{"compound": "gaseous ZnH(OEt)⁺", "system": "doublet, cation of: ethoxohydridozinc", "method": "ωB97X-D3(BJ)", "distance from central Zn to ligand H [Å]": 1.502, "Zn-O internuclear distance [Å]": 1.929, "H–Zn–O angle [degrees]": 179}
{"compound": "Si(100) 2×1 with both atoms of every dimer bearing one H", "system": "etch step (*Si)2(*SiH)SiF + HF(g) + H2O(g) → (*Si)2SiF2 + *SiH2 + H2O(g) (HF breaking the Si-Si dimer bond, with H2O as the proton's relay), surface area of 1.18 nm² per cell", "method": "r²SCAN+rVV10", "bond length of the newly formed Si–F bond in the product state [Å]": 1.60, "bond length of the newly formed Si–H bond in the product state [Å]": 1.48}
{"compound": "bare Mo(110)", "system": "reaction Mo(PhEt)2 → C16H19Mo* + H* (by C-H scission; Mo(PhEt)2 = bis(ethylbenzene)molybdenum) at a full inhibitor layer of acetic acid (bound by AcOH → C2H3O* + O* + ½ H2; 3.9 per nm²), less one molecule per cell,, 1.54 nm² cell", "method": "optB88-vdW//r²SCAN+rVV10", "remark": "not checked against measurements; an unconfirmed saddle; the inhibitors move aside, over an unknown barrier", "ETS relative to the separated reactants [eV]": -1.35, "shift of the transition-state energy by the inhibitor, inhibited less uninhibited surface, each at its best site [eV]": 1.51}
{"compound": "the reaction CH3NH2* → CH2NH2* + H* on Si-terminated HfSi(210) (axes b < c < a)", "method": "harmonic transition-state theory on RPBE//rev-vdW-DF2", "log10(k1/s⁻¹), forward step, T = 200 °C": -1.9, "log10(k1/s⁻¹), forward step, T = 300 °C": 0.6, "log10(k1/s⁻¹), forward step, T = 400 °C": 2.4, "base-10 logarithm of the per-site reverse rate constant in s⁻¹ at 300 °C and unit coverages": 9.4, "log10 of the probability of reaction per surface impingement from the gas at 300 °C": -8.5}
{"compound": "monoclinic HfO₂", "system": "substitutional Tc impurity at the Hf site, net magnetization 1 μB (q = +2), 2 μB (q = +1)", "method": "DD-r²SCAN", "ΔQ (+2/+1) [amu^½ Å]": 2.30, "largest atomic displacement between the +2 and +1 charge states [Å]": 0.12}
{"compound": "surface reaction Al(CH₃CH(CH₂)CH₃)2(acac)(ads) → Al(CH₃CH(CH₂)CH₃)2(ads) + acac(ads) on Al/Co-terminated CoAl(110)", "system": "acac: acetylacetonate", "method": "harmonic transition-state theory on RPBE//rev-vdW-DF2", "remark": "the program warned about an electronic state; DFT didn't follow the whole path; the reactant is unbound in this method, so this means little", "log10(k1/s⁻¹), forward step, T = 200 °C": 1.9, "log10(k1/s⁻¹), forward step, T = 300 °C": 3.8, "log10(k1/s⁻¹), forward step, T = 400 °C": 5.2}
{"compound": "bare α-Al2O3(0001)", "system": "ordered monolayer of the phosphonic acid C11H25O4P (R-PO(OH)2 → RPO3H* + H*, R = 11-hydroxyundecyl, H* on a surface anion), 3.41 molecules per nm², 2 per cell", "method": "BEEF-vdW on rev-vdW-DF2 geometries", "remark": "not checked against measurements; protons moved, so the layer isn't quite the equation's product; includes a rearrangement of the surface", "energy change per molecule on reaction of the gas with the uncoated surface (negative if energy is released) [eV]": -4.06}
{"compound": "the gas-phase dissociation WF(NH2)⁻ → WF⁻ + NH2", "method": "ωB97M-V//ωB97X-D3(BJ)", "remark": "not checked against measurements", "dissociation energy at 0 K [eV]": 4.07}
{"compound": "antipolar orthorhombic (Pbca) HfO2 with Si on 6.25% of the cation sites", "system": "clamped to the polar phase's (111) plane at +1% biaxial strain, in its own lowest orientation, one quasi-random Hf30Si2O64 cell", "method": "DFT (LDA)", "remark": "not checked against measurements", "energy relative to the polar orthorhombic Pca2_1 film [meV per formula unit]": 21.0}
{"compound": "hydroxylated m-ZrO₂(1̄11) with 4.5 bridging OH groups per nm²", "system": "reaction O-H* + SiH2(NEt2)2 → O-SiH2(NEt2)* + HNEt2 (first ligand exchange), A = 1.33 nm² per surface cell", "method": "RPBE//r²SCAN+rVV10", "remark": "not checked against measurements", "E_ads before reaction (negative = bound) [eV]": 0.79, "reaction energy from separated reactants to separated products [eV]": 0.48, "reaction energy at the most stable site found, from separated reactants to separated products [eV]": -0.33}
{"compound": "clean (0001) facet of Ru", "system": "bis(cyclopentadienyl)ruthenium adsorbed on a full inhibitor layer of 3-hexyne (bound by hexyne → C6H9* + ½ H2; 3.2 per nm²), A = 1.57 nm² per cell", "method": "transition-state theory on rev-vdW-DF2//r²SCAN+rVV10", "remark": "not checked against measurements; with estimated vibrations", "Arrhenius E_des for intact molecular desorption at 250 °C [eV]": 0.46, "lg(k_des/s⁻¹), molecular desorption, T = 150 °C": 10.8, "lg(k_des/s⁻¹), molecular desorption, T = 250 °C": 11.9, "lg(k_des/s⁻¹), molecular desorption, T = 350 °C": 12.6}
{"compound": "La + Au system (two neutral atoms in free space)", "system": "lowest state identified, spin-unrestricted SCF", "method": "scalar-relativistic r²SCAN", "S² expectation value at an internuclear distance of 1.5 Å": 2.02, "S² expectation value at an internuclear distance of 1.6 Å": 2.02, "S² expectation value at an internuclear distance of 1.8 Å": 2.01, "S² expectation value at an internuclear distance of 2 Å": 2.01, "S² expectation value at an internuclear distance of 2.2 Å": 2.00, "S² expectation value at an internuclear distance of 2.4 Å": 2.00}
{"compound": "ZrO₂ (polar orthorhombic, No. 29) doped with Gd and Nb on 3.12% and 3.12% of the cation sites respectively", "system": "no applied stress, one SQS realization with cell contents Zr₃₀GdNbO₆₄", "method": "DFT (LDA)", "remark": "not checked against measurements", "tr(ε∞)/3": 5.53}
{"compound": "the aqueous equilibrium [Cr(OH)2(H2O)4]⁺ ⇌ [Cr(OH)3(H2O)3] + H⁺", "method": "ωB97M-V/SMD//B3LYP-D4 with 12 explicit outer waters", "remark": "this method missed its lab check; the method's mean absolute error on like measurements is 1.6 log units", "acidity constant pK_a at 25 °C": 6.3, "standard molar Gibbs energy of reaction at 25 °C [kJ mol⁻¹]": 35.9}
{"compound": "EtOH adsorbed on bare W(110)", "system": "coverage 0.88 per nm², intact", "method": "vdW-DF2", "shortest bond length between an O atom of the adsorbate and an W atom of the surface [Å]": 2.31}
{"compound": "LaAlO₃ with the perovskite structure", "system": "C2/m film in (111) orientation, strained -2% along both in-plane directions, a ≤ b ≤ c in the pseudocubic basis", "method": "DFT-PBEsol", "remark": "not checked against measurements", "lattice parameter a [Å]": 3.733, "lattice parameter b [Å]": 3.748, "unit-cell edge length c [Å]": 3.749, "unit-cell volume per formula unit (V/Z) [Å3]": 52.43, "mean metal–anion–metal bridging angle between octahedra [degrees]": 168.9, "maximum lattice angle deviation from 90° [degrees]": 1.4}
{"compound": "substoichiometric polar Pca2_1 Hf₀.₅Zr₀.₅O₂ with uncompensated oxygen vacancies occupying 6.25% of the O sublattice", "system": "zero stress, single Hf₁₆Zr₁₆O₆₀ SQS, single domain, axis 1 ∥ long axis, axis 3 ∥ P (fluorite reference)", "method": "DFT-PBEsol", "remark": "not checked against measurements", "d33 [pm/V]": -6.2, "d31 [pm/V]": -0.6, "d32 [pm/V]": -1.9, "d15 [pm/V]": -2.1, "d24 [pm/V]": 8.4, "substrate-clamped piezoelectric response d33,f along c [pm/V]": -7.18}
{"compound": "gas-phase fragmentation of the rearranged CHFBr₂⁺ cation to F⁺ and neutral CHBr₂", "method": "ωB97M-V//ωB97X-D3(BJ)", "remark": "not checked against measurements", "dissociation energy at 0 K [eV]": 11.76}
{"compound": "amorphous In-Ga-Zn oxide (In:Ga:Zn = 1:2:1)", "system": "O atom (bonded to 1 In and 2 Ga at 1.81 to 2.20 Å), defect-free, quenched sample 4", "method": "HSE06 on r²SCAN geometries", "remark": "such values missed their lab check; a learned potential made the glass", "¹⁷O NMR quadrupolar coupling parameter C_Q [MHz]": -3.92}
{"compound": "clean a-InGaZnO₄ slab", "system": "surface Zn atom (bonded to 3 O, and to S of the adsorbate; 1.5 Å below the adsorbate-free surface's top heavy atom; one of 2 alike) beside reacted EtSH (split into C2H5S (on Zn) and H (on O)), surface concentration Γ = 0.86 nm⁻²", "method": "PBEsol ΔSCF on r²SCAN+rVV10 geometries", "remark": "its lab check passed, but had no case like this; one small patch, and a learned potential made the glass; other products may be lower", "XPS chemical shift of Zn 2p3/2 from the substrate component [eV]": 0.18}
{"compound": "C dangling bond (three Si back bonds) near the interface of SiO₂ with the polar faces of 4H-SiC", "system": "0.8 Å into the 4H-SiC from interface 2, the C face, (000-1), of 4H-SiC against SiO2, total charge 0, reaction: C-H → bare C + H in a nearby bond", "method": "r²SCAN + harmonic transition-state theory", "remark": "one path at one site in one model; only H's modes are counted; no tunnelling; the same calculation in HSE06 missed its lab check", "forward kinetic isotope effect, kH/kD, at 125 °C": 3.5, "forward kinetic isotope effect, kH/kD, at 400 °C": 2.2}
{"compound": "gaseous CoBr(CO)3", "system": "name: bromotricarbonylcobalt", "method": "r²SCAN-D4//ωB97X-D3(BJ)", "remark": "not checked against measurements", "VDE (anion) [eV]": 2.74}
{"compound": "wurtzite AlN with Lu on 33.3% of the cation sites", "system": "stress-free, one quasi-random Al32Lu16N48 cell", "method": "DFT-HSE06", "remark": "this method missed its lab check", "computed electronic band gap (counting any defect levels) [eV]": 4.24}
{"compound": "gaseous Co(NO)", "system": "name: nitrosylcobalt", "method": "B2GP-PLYP-D3(BJ)//ωB97X-D3(BJ)", "remark": "not checked against measurements; the double hybrid and the other functionals disagree; a ground state's spin is unsure; lacks the spin-orbit correction", "IP_ad [eV]": 6.50}